When the Mn₄FeGe(0 1 0) surface (Cmmm, No. 65) is calculated with DFT (r2SCAN), the adsorption energy of H by r2SCAN is -0.45 eV, the adsorption energy of Cl by r2SCAN is -2.02 eV and the adsorption energy of H less that of Cl by r2SCAN is 1.58 eV.
When the (010) surface of Cu4O(PO4)2 (P-1) is calculated with DFT (r2SCAN), the adsorption energy of H by r2SCAN is -0.28 eV.
When the MnPdGe(101̄1) surface (P6̄2m, No. 189) is calculated with DFT (r2SCAN), the adsorption energy of H by r2SCAN is -0.26 eV.
We ran DFT (r2SCAN) on the La₃Ni₁₃B₂(0001) surface (P6/mmm, No. 191) and found that its adsorption energy of H by r2SCAN is -0.913 eV, its adsorption energy of CO by r2SCAN is -2.19 eV and its adsorption energy of H less that of CO by r2SCAN is 1.28 eV.
When the (100) surface of LiSc3Te4 (I4/mmm) is calculated with DFT (r2SCAN), the adsorption energy of H by r2SCAN is 0.10 eV.
When the Cr₅Ga(112̄0) surface (P3̄m1, No. 164) (slab: large) is calculated with DFT (r2SCAN), the adsorption energy of H by r2SCAN is -0.87 eV, the adsorption energy of OH by r2SCAN is -1.763 eV and the adsorption energy of H less that of OH by r2SCAN is 0.89 eV.
We ran DFT (r2SCAN) on the YFeSi₂(1 0 0) surface (P2₁/m, No. 11) and found that its adsorption energy of H by r2SCAN is -0.49 eV, its adsorption energy of N by r2SCAN is -1.16 eV and its adsorption energy of H less that of N by r2SCAN is 0.67 eV.
We ran DFT (r2SCAN) on the SrNiSi₃(1 0 0) surface (I4mm, No. 107) and found that its adsorption energy of H by r2SCAN is -0.356 eV.
We ran DFT (r2SCAN) on the CaTiAs₂(011̄8) surface (R3̄m, No. 166) (slab: large) and found that its adsorption energy of H by r2SCAN is -0.28 eV.
When the DyCuSi(0001) surface (P6₃/mmc, No. 194) (slab: large) is calculated with DFT (r2SCAN), the adsorption energy of H by r2SCAN is -1.184 eV.
We ran DFT (r2SCAN) on the BaPt(101̄0) surface (P6₃/mmc, No. 194) and found that its adsorption energy of H by r2SCAN is -0.465 eV, its adsorption energy of CO by r2SCAN is -2.12 eV and its adsorption energy of H less that of CO by r2SCAN is 1.65 eV.
We ran DFT (r2SCAN) on the Mn₂Co₂₁B₆(1 1 1) surface (Fm3̄m, No. 225) and found that its adsorption energy of H by r2SCAN is -0.65 eV, its adsorption energy of CH3 by r2SCAN is 0.35 eV and its adsorption energy of H less that of CH3 by r2SCAN is -1.00 eV.
We ran DFT (r2SCAN) on MgZrGa₂ (P4/mmm, No. 123) (remark: −0.34 eV on another face) and found that its adsorption energy of H by r2SCAN is -0.54 eV.
When the Nb₃AlC(0 1 0) surface (Cmcm, No. 63) (slab: large) is calculated with DFT (r2SCAN), the adsorption energy of H by r2SCAN is -1.13 eV.
We ran DFT (r2SCAN) on the SrPdCu(1 0 1) surface (Pnma, No. 62) (slab: large) and found that its adsorption energy of H by r2SCAN is -0.45 eV, its adsorption energy of S by r2SCAN is -2.275 eV and its adsorption energy of H less that of S by r2SCAN is 1.83 eV.
We ran DFT (r2SCAN) on the Ba₃NiIr₂O₉(101̄0) surface (P6₃/mmc, No. 194) and found that its adsorption energy of H by r2SCAN is -1.308 eV, its adsorption energy of CO by r2SCAN is -1.07 eV and its adsorption energy of H less that of CO by r2SCAN is -0.24 eV.